{"compound": "NaBaTeF", "space_group": "P4/nmm", "method": "r2SCAN+rVV10", "magnetization M [μ_B/atom]": 0.00}